BaCuB2O5 in C2; r²SCAN; atomization energy per atom: 6.02 eV per atom
YAG (YAG) in Ia-3d; r²SCAN; atomization energy per atom: 6.79 eV per atom